First-principles data

When the reaction Mo(MeCp)(CO)2(NO) → Mo(MeCp)(CO)(NO)* + CO (Mo(MeCp)(CO)2(NO) = dicarbonyl(methylcyclopentadienyl)(nitrosyl)molybdenum) at a full inhibitor layer of acetylacetone (enol) (bound by Hacac + NH2* → C5H7O2* + NH3; 3.4 per nm²), less one molecule per cell, on a-Si3N4 with 4.3 NH2/nm² and 4.3 NH/nm² (at a gas pressure of 10 Pa, in a 1.16 nm² simulation cell) is calculated with transition-state theory on ωB97M-V//r2SCAN+rVV10 (remark: not checked against measurements; an unconfirmed saddle; its edge-sharing tetrahedra may be unusually reactive; one patch of a glass that a learned potential made; the slab has a lower form; with estimated vibrations), the log₁₀ of the net reaction rate per surface site (s⁻¹) at 150 °C, side reactions ignored is -17.7, the log₁₀ of the net reaction rate per surface site (s⁻¹) at 250 °C, side reactions ignored is -14.6 and the log₁₀ of the net reaction rate per surface site (s⁻¹) at 350 °C, side reactions ignored is -12.5.
We ran transition-state theory on r2SCAN+rVV10 on the reaction HCOOH → CH2O2(CH3)* (in which the surface's Si-C bond parts, with what it took from the surface in brackets) on methylated a-SiO2 representing SiOCH, with surface densities of 2.8 nm⁻² for Si-CH3 and 1.4 nm⁻² for OH (at a gas pressure of 10 Pa, in a 1.45 nm² simulation cell) (remark: this method missed its lab check on sticking probabilities; one patch of a glass that a learned potential made; the slab may have a lower form; with estimated vibrations) and found that its log₁₀ of the net reaction rate per surface site (s⁻¹) at 150 °C, side reactions ignored is -29.1, its log₁₀ of the net reaction rate per surface site (s⁻¹) at 250 °C, side reactions ignored is -23.8, its log₁₀ of the net reaction rate per surface site (s⁻¹) at 350 °C, side reactions ignored is -20.1 and its log₁₀ of the net reaction rate per surface site (s⁻¹) at 450 °C, side reactions ignored is -17.4.
We ran transition-state theory on rev-vdW-DF2//r2SCAN+rVV10 on the reaction [C2H5O]* + Ru(tmm)(CO)3 → [C2H5O]Ru(tmm)(CO)2* + CO (Ru(tmm)(CO)3 = tricarbonyl(trimethylenemethane)ruthenium) at a full inhibitor layer of ethanol (bound by EtOH → C2H5O* + ½ H2; 6.7 per nm²), less one molecule per cell, on clean W(110) (at a gas pressure of 10 Pa, in a 1.48 nm² simulation cell) (remark: not checked against measurements; from a constrained structure, not a true saddle; the final products' energy is unknown; the reference layer relaxed to a lower form; with estimated vibrations) and found that its log₁₀ of the net reaction rate per surface site (s⁻¹) at 150 °C, side reactions ignored is -50.4, its log₁₀ of the net reaction rate per surface site (s⁻¹) at 250 °C, side reactions ignored is -41.5 and its log₁₀ of the net reaction rate per surface site (s⁻¹) at 350 °C, side reactions ignored is -35.3.
When the reaction Ru(tmm)(CO)3 → Ru(tmm)(CO)2* + CO (Ru(tmm)(CO)3 = tricarbonyl(trimethylenemethane)ruthenium) on non-crystalline Al2O3 with 7.2 surface OH groups per square nanometer (at a gas pressure of 10 Pa, in a 1.11 nm² simulation cell) is calculated with transition-state theory on ωB97M-V//r2SCAN+rVV10 (remark: r2SCAN+rVV10 missed its lab check on sticking probabilities; a lower path may exist; one patch of a glass that a learned potential made; the slab has a lower form), the log₁₀ of the net reaction rate per surface site (s⁻¹) at 150 °C, side reactions ignored is -9.4, the log₁₀ of the net reaction rate per surface site (s⁻¹) at 250 °C, side reactions ignored is -7.7, the log₁₀ of the net reaction rate per surface site (s⁻¹) at 350 °C, side reactions ignored is -6.5 and the log₁₀ of the net reaction rate per surface site (s⁻¹) at 450 °C, side reactions ignored is -5.6.
We ran transition-state theory on optB88-vdW//r2SCAN+rVV10 on the reaction Mo(cht)(CO)3 → Mo(cht)(CO)2* + CO* (Mo(cht)(CO)3 = tricarbonyl(cycloheptatriene)molybdenum) at a full inhibitor layer of butylphosphonic acid (bound by BuPO3H2 → PC4H10O3* + ½ H2; 5.9 per nm²) on clean Mo(110) (at a gas pressure of 10 Pa, in a 1.54 nm² simulation cell) (remark: not checked against measurements; a structure isn't fully relaxed; a surface atom is drawn up, over an unknown barrier; from a constrained structure, not a true saddle; the final products' energy is unknown; with estimated vibrations) and found that its log₁₀ of the net reaction rate per surface site (s⁻¹) at 150 °C, side reactions ignored is -65.1, its log₁₀ of the net reaction rate per surface site (s⁻¹) at 250 °C, side reactions ignored is -53.5 and its log₁₀ of the net reaction rate per surface site (s⁻¹) at 350 °C, side reactions ignored is -45.6.
When the reaction H2 → H* + H* on clean Ru(0001) (at a gas pressure of 10 Pa, in a 1.01 nm² simulation cell) is calculated with transition-state theory on rev-vdW-DF2//r2SCAN+rVV10 (remark: r2SCAN+rVV10 missed its lab check on barriers; assumes that the H is carried off; the adsorbed molecule has a nearly broken bond), the log₁₀ of the net reaction rate per surface site (s⁻¹) at 150 °C, side reactions ignored is 5.3, the log₁₀ of the net reaction rate per surface site (s⁻¹) at 250 °C, side reactions ignored is 5.2, the log₁₀ of the net reaction rate per surface site (s⁻¹) at 350 °C, side reactions ignored is 5.2 and the log₁₀ of the net reaction rate per surface site (s⁻¹) at 450 °C, side reactions ignored is 5.1.
We ran transition-state theory on HSE06-D3(BJ)//r2SCAN+rVV10 on the reaction Hf(NMe2)4 → HfC8H24N4(H)* (in which the surface's O-H bond parts, with what it took from the surface in brackets; Hf(NMe2)4 = tetrakis(dimethylamido)hafnium) at a full inhibitor layer of benzenethiol (bound by PhSH + OH* → C6H5S* + H2O; 4.2 per nm²), less one molecule per cell, on non-crystalline HfO2 with 6.7 surface OH groups per square nanometer (at a gas pressure of 10 Pa, in a 1.19 nm² simulation cell) (remark: not checked against measurements; an unconfirmed saddle; one patch of a glass that a learned potential made; the product can fall back, so it assumes a further step that takes 1 s; with estimated vibrations) and found that its log₁₀ of the net reaction rate per surface site (s⁻¹) at 150 °C, side reactions ignored is -3.2, its log₁₀ of the net reaction rate per surface site (s⁻¹) at 250 °C, side reactions ignored is -6.6 and its log₁₀ of the net reaction rate per surface site (s⁻¹) at 350 °C, side reactions ignored is -8.8.
When the reaction Ru(EtCp)2 → Ru(EtCp)* + EtCp* (Ru(EtCp)2 = bis(ethylcyclopentadienyl)ruthenium) at a full inhibitor layer of trichloro(propyl)silane (bound by Si(nPr)Cl3 → SiC3H7Cl2* + Cl*; 2.0 per nm²) on clean Cu(111) (at a gas pressure of 10 Pa, in a 1.48 nm² simulation cell) is calculated with transition-state theory on optB88-vdW//r2SCAN+rVV10 (remark: not checked against measurements; a surface atom is drawn up, over an unknown barrier; from a constrained structure, not a true saddle; the final products' energy is unknown; the inhibitors move aside, over an unknown barrier; with estimated vibrations), the log₁₀ of the net reaction rate per surface site (s⁻¹) at 150 °C, side reactions ignored is -14.6, the log₁₀ of the net reaction rate per surface site (s⁻¹) at 250 °C, side reactions ignored is -12.0 and the log₁₀ of the net reaction rate per surface site (s⁻¹) at 350 °C, side reactions ignored is -10.1.
We ran transition-state theory on optB88-vdW//r2SCAN+rVV10 on the reaction MoCl5 → MoCl4* + Cl* at a full inhibitor layer of acetylacetone (enol) (bound by Hacac → C5H7O2* + ½ H2; 2.4 per nm²) on clean Pt(111) (at a gas pressure of 10 Pa, in a 1.67 nm² simulation cell) (remark: not checked against measurements; a higher saddle may lie on the way; a surface atom is drawn up, over an unknown barrier; an unconfirmed saddle; the inhibitors move aside, over an unknown barrier; the product can fall back, so it assumes a further step that takes 1 s; with estimated vibrations) and found that its log₁₀ of the net reaction rate per surface site (s⁻¹) at 250 °C, side reactions ignored is -18.9, its log₁₀ of the net reaction rate per surface site (s⁻¹) at 400 °C, side reactions ignored is -17.7 and its log₁₀ of the net reaction rate per surface site (s⁻¹) at 550 °C, side reactions ignored is -17.0.
When the reaction RuO3(OH)* + H2 → (RuO3(OH)·H2)* (with its H-H bond parted) on Cu2O(100) with 5.6 bridging OH per nm² (a model of copper's native oxide), carrying the product of O-H* + RuO4 → O-RuO3(OH)* (at a gas pressure of 10 Pa, in a 1.43 nm² simulation cell) is calculated with transition-state theory on optB88-vdW//r2SCAN+rVV10 (remark: not checked against measurements; the precursor's own reaction is doubtful), the log₁₀ of the net reaction rate per surface site (s⁻¹) at 150 °C, side reactions ignored is -2.1, the log₁₀ of the net reaction rate per surface site (s⁻¹) at 250 °C, side reactions ignored is -1.2, the log₁₀ of the net reaction rate per surface site (s⁻¹) at 350 °C, side reactions ignored is -0.5 and the log₁₀ of the net reaction rate per surface site (s⁻¹) at 450 °C, side reactions ignored is -0.1.